Mo substituting for one Al atom at a depth of 2.1 Å in Al/Co-terminated CoAl(110); BEEF-vdW on rescaled rev-vdW-DF2 geometries (remark: the same calculation in rev-vdW-DF2 missed its lab check on pure metals); Mo-for-Al substitution energy vs. solid molybdenum and aluminum: 1.24 eV; segregation energy relative to the equivalent site 4.1 Å below the surface (negative if this site is favored): -0.56 eV